{"formula": "tavorite-type ferric hydroxysulfate", "sg": "No. 15", "xc": "r2SCAN+U+rVV10", "volume [Å³ per atom]": 10.8}
{"formula": "Tl3CrBr3Cl2", "sg": "C2/c", "xc": "r2SCAN+U+rVV10", "volume [Å³ per atom]": 28.9}
{"formula": "Sr₃Ni₂O₆", "sg": "No. 15", "xc": "r2SCAN+U", "density [g/cm³]": 5.58, "energy above competing phases [meV/atom]": 60}
{"formula": "Nb₂S₂F", "sg": "No. 139", "xc": "PBE", "density [g/cm³]": 5.76, "energy above competing phases [meV/atom]": 181, "cohesive energy [eV/atom]": 5.65, "states at Fermi level [per eV per atom]": 0.49}